{"formula": "Si0.5Ge0.5(100)-(2×1), with one H on each dimer atom", "case": "surface Si atom (bonded to 3 Ge, and to C of the adsorbate; level with the adsorbate-free surface's top heavy atom) beside reacted CH2 (turned into CH3 (with H from the slab, on Si)), coverage 0.82 per nm²", "xc": "r2SCAN+rVV10", "remark": "one random arrangement of the alloy; other products may be lower", "min. Si-Ge bond distance [angstrom]": 2.38, "distance from Si to its farthest bonded Ge neighbor [angstrom]": 2.45, "Si–C bond length to the adsorbate [angstrom]": 1.88}